DFT results

Ca7Sn2GeN2 (space group Cmmm), neutral Ca vacancy (site 3 of 4), 24-atom cell / HSE03 / density of states within about 0.4 eV of the Fermi energy 0.336 states/eV per atom
InGa5AlP7 (space group Imm2), neutral Ga vacancy (site 1 of 5), 28-atom cell / LDA / calculated largest spacing between adjacent energy levels near the Fermi level 1.089 eV / calculated energy gap between occupied and unoccupied states 0.000 eV
Al₂Pt₃La (space group Cmcm), (110) surface, 6.3 Å thick film / r²SCAN / E_surf 1.56 J/m^2
ScYSb₂, thin (001)-oriented layer, slab thickness ca. 8 Å, Miller indices {110} in the underlying cubic lattice, Bi substitution at the outermost Sb positions / HSE / calculated band gap 0.00 eV
NiMn₂Cr (space group Fm3̄m) / GGA-PBEsol (remark: doubtful) / formation energy from the elements 0.06 eV atom⁻¹
Rb2TeO2F4 (space group C2/m), (110) surface, 5.2 Å film / HSE / calculated band gap 5.25 eV
VZnScO₄ (space group Imma), neutral Sc antisite on the Zn site, 28-atom cell, chemical potentials of the pure elements / r²SCAN (remark: doubtful: the reference from which the result counts may be unsound) / formation enthalpy -4.20 eV
C1b RhMnSb / LDA / total magnetic moment per atom 1.06 μB per atom [experimental value: saturation moment per atom 1.21 μB (C1_b half-Heusler)]
GaNaAs (space group C2/m), (001) surface, 14.2 Å thick film / r²SCAN / E_surf 0.25 J/m^2
AlInTe₃ (space group Cc) / PET-OMAD-S (machine-learned potential) / formation energy from the elements -0.32 eV atom⁻¹
ReMo₄S₅Se₅ (space group P1), As at the Se position (site 4 of 5), on 1 of 10 sublattice sites / HSE06+D3(BJ) (remark: doubtful: the cells may differ in a second way, such as a distortion that only some of them made, so their differences needn't come from the stated change) / density of states within about 0.4 eV of the Fermi energy 0.021 states/eV per atom / degree of spin polarisation around EF 26.90 % / net spin magnetisation per cell 1 μB / maximum atom-resolved spin moment 0.383 μB
N₂SI₂ (space group P2₁/c) / rev-vdW-DF2 (remark: doubtful) / direction-averaged hole mass mh (harmonic mean) 1.110 mₑ
Al₂In₅As₇ (space group I4̄m2) / r²SCAN / calculated largest spacing between adjacent energy levels near the Fermi level 0.650 eV / calculated energy gap between occupied and unoccupied states 0.650 eV
Sc₂YN₃ (space group P2₁/m), (100) surface, 16.9 Å thick film / MACE-MPA-0 (machine-learned potential) / E_surf 2.62 J/m^2
La2CoSi (space group R3m), (11-20) surface, 4.0 Å film / HISS / calculated band gap 0.00 eV
LaZn2GaAl (space group Imm2) / HSE / density of states within about 0.2 eV of the Fermi energy 0.243 states/eV per atom